According to rev-vdW-DF2, the H-transfer step from adsorbed CH₂CH to the Ir(100) surface, CH₂CH* → C₂H₂* + H* (remark: this method missed its lab check) has an activation barrier from the adsorbed reactant of 0.27 eV. At the RPBE//rev-vdW-DF2 level, H abstraction from the dmbd ligand, Ru(dmbd)(CO)₃* → Ru(CH₃C(CH)C(CH₂)CH₃)(CO)₃* + H*, on CO-covered Ru(0001) (7.5 nm⁻²) (1.59 nm² cell, dmbd: 2,3-dimethylbutadiene) (remark: the barrier may be too high, as the path starts above the reactants' lowest state; only an estimate, as no saddle converged; the reactant is unbound in this method, so this means little) shows an activation barrier from the adsorbed reactant of 1.62 eV. At the optB88-vdW//rev-vdW-DF2 level, the H-transfer step from adsorbed CHCHCHCHCC to the Rh(100) surface, CHCHCHCHCC* → CCHCHCHCC* + H* (remark: the same calculation in rev-vdW-DF2 missed its lab check) shows an activation barrier from the adsorbed reactant of 0.76 eV. At the r2SCAN+rVV10//rev-vdW-DF2 level, the dissociation of adsorbed HCOOH into adsorbed COOH and H on I-precovered Mo(110) (5.3 I atoms per nm²) (supercell area of 1.12 nm²) (remark: the same calculation in rev-vdW-DF2 missed its lab check on clean surfaces' barriers; the barrier may be too high, as the path starts above the reactants' lowest state; the layer rearranges into a higher form than its reference, and a lower one may exist) shows an activation barrier from the adsorbed reactant of 0.40 eV, a reverse activation barrier from the separately adsorbed products of 0.96 eV and an energy of the transition state less that on the clean surface, both relative to the gas of 0.84 eV.